PBEsol ΔSCF on r2SCAN+rVV10 geometries run on OH-terminated anatase TiO₂(001) (4.7 terminal OH nm⁻²), Ti atom (in C6H16N2Ti; bonded to 2 N, and to 2 O of the surface) of the adsorbed product of the step O-H* + O-Ti(NEtMe)3* → (O)2Ti(NEtMe)2* + HNEtMe (earlier: Ti(NEtMe)4 binds at O-H and loses NEtMe as HNEtMe), surface coverage 0.78 nm⁻² (remark: its lab check passed, but had no case like this; the real surface's full reconstruction is left out; its calibration, in a metal, may not carry over; the product may have lower forms; less sure for a transition metal in a compound) finished: Ti 2p3/2 core-level binding energy (CLBE, from the surface's pre-adsorption vacuum level, aligned to one measured peak) = 461.52 eV
PBEsol ΔSCF on r2SCAN+rVV10 geometries run on bare (001) surface of C54-TiSi₂, surface Ti atom (bonded to 8 Si, and to O of the adsorbate; 0.1 Å above the adsorbate-free surface's top heavy atom) beside reacted W(CO)6 (split into C6O5W (on Si and Ti) and O (on Si and Ti)), surface coverage 0.64 nm⁻² (remark: its lab check passed, but had no case like this; the thin slab distorts; the surface is metastable, as it has a lower form; its calibration, in a metal, may not carry over; other products may be lower) finished: BE(Ti 2p3/2) relative to the Fermi edge with single-line experimental calibration = 453.91 eV
LAK ΔSCF on r2SCAN geometries run on m-phase HfO₂(001) film between TiN(111) contacts, Ti atom (bonded to 3 N at 2.00 to 2.14 Å and 3 O at 2.03 to 2.17 Å; bonded to the added O; in the electrode's outer plane) at interstitial O (0.9 Å outside the electrode's outer plane) in a stack (remark: atoms' shifts narrowly missed their lab check; one small model of the interface) finished: Ti 2p3/2 CEBE (zero at E_F, scale calibrated to one measured line) = 454.88 eV, ΔE_B(Ti 2p) relative to the electrode-interior average without the defect = -0.20 eV
LAK ΔSCF on r2SCAN geometries run on orthorhombic Hf₀.₅Zr₀.₅O₂ capacitor with TiN(111) electrodes and an excess of 5.6 oxygen atoms per nm², Ti atom (bonded to 3 N at 2.07 to 2.13 Å and 2 O at 2.13 to 2.20 Å; 2.1 Å from the defect's centre; in the electrode's outer plane that the polarization points towards) at an O vacancy (1.5 Å outside the electrode's outer plane that the polarization points towards) in a stack (remark: atoms' shifts narrowly missed their lab check; one small model of the interface; the oxide has a head-to-head domain wall; includes a wider rearrangement of the stack; atoms move off their sites) finished: Ti 2p3/2 CEBE (zero at E_F, scale calibrated to one measured line) = 454.47 eV, ΔE_B(Ti 2p) relative to the electrode-interior average without the defect = -0.55 eV
PBEsol ΔSCF on r2SCAN+rVV10 geometries run on bare TiN(100), surface Ti atom (bonded to 5 N and H; 0.1 Å below the adsorbate-free surface's top heavy atom) beside the adsorbed product of the step Si2H6 → SiH3* + SiH3*, coverage 0.86 per nm² (remark: its lab check passed, but had no case like this; its calibration, in a metal, may not carry over; the product may have lower forms) finished: BE(Ti 2p3/2) relative to the Fermi edge with single-line experimental calibration = 454.70 eV
RPBE ΔSCF on r2SCAN+rVV10 geometries run on pristine Ti(0001), surface Ti atom (bonded to H and 9 Ti; level with the adsorbate-free surface's top heavy atom; one of 2 alike) beside the adsorbed product of the step NH3 → NH2* + H* (NH3 dissociates at a bond to H), surface coverage 0.84 nm⁻² (remark: its lab check passed, but had no case like this; the product may have lower forms) finished: BE(Ti 2p3/2) relative to the Fermi edge with single-line experimental calibration = 453.73 eV, Ti 2p3/2 chemical shift referenced to the substrate's own Ti 2p3/2 line = 0.00 eV